Simulation summary

C14 HfAl2 [#194], biaxially strained by +3% in the (0001) plane by MACE-MPA-0 (machine-learned potential) → energy difference ΔE with respect to the unstrained lattice 25.40 meV/atom, average in-plane normal stress (+ tensile, − compressive) 7.279 GPa
SrAl2B2Se7 [#155] by PBE+D3(BJ) → average electron effective mass 0.75 mₑ
AgGaOS [#160] by DFT (PBE) (remark: doubtful: it includes the strain energy of another functional's geometry) → formation energy -0.53 eV/atom
α-GeTe [#160] by DFT (PBE) → lattice parameter a 4.226 angstrom, D_calc 5.903 g cm⁻³, average distance from each atom to its closest neighbor 2.851 angstrom, min. Te–1NN distance 2.851 angstrom, maximum distance from Te to its first-shell neighbors 2.851 angstrom; vs experimental value: a = 4.156, c = 10.663 Å (rhombohedral, hexagonal axes), density 6.2 g/cm³ (rhombohedral, low-temperature, experimental density)
TaOsAuZn [#99], 8 GPa by WC → electronic DOS in a window of about ±0.2 eV centered on the Fermi energy 0.656 states/eV per atom, average electron speed at the Fermi level 3.305 10⁵ m/s
NaLiHg [#187] by DFT (PBE) → electronic DOS in a window of about ±0.2 eV centered on the Fermi energy 0.509 states/eV per atom, average electron speed at the Fermi level 6.983 10⁵ m/s, GH 7.90 GPa, Hill-averaged Young's modulus 20.79 GPa, second-order elastic constant C11 35.33 GPa, second-order elastic constant C12 14.55 GPa
Co3NiCu3Zn [#187], 2 GPa by PW91 → electronic DOS in a window of about ±0.2 eV centered on the Fermi energy 0.811 states/eV per atom, spin polarization around the Fermi energy -53.09 %, largest atomic spin magnetic moment 1.514 μB
Rb5Cl3Br2 [#71] by DFT (PBE) (remark: doubtful: it includes the strain energy of another functional's geometry) → formation energy -1.92 eV/atom